| compound | symmetry | functional | result |
|---|---|---|---|
| orthorhombic AgCrSnSe3 | Cmcm, #63 | r2SCAN shifted to the HSE06 gap | RI (long-wavelength limit) 3.44; electronic part of the relative permittivity (ε_el) 11.8; RI at 589 nm 4.13; long-wavelength birefringence 0.146; Δn at 589 nm 0.293; direct absorption edge (α = 1 μm⁻¹) 1.49 eV |
| monoclinic Ba2CrH7 | C2/c, #15 | r2SCAN shifted to the HSE06 gap | RI (long-wavelength limit) 1.92; electronic part of the relative permittivity (ε_el) 3.69; RI at 589 nm 1.98; long-wavelength birefringence 0.023; Δn at 589 nm 0.027; Abbe number 21 |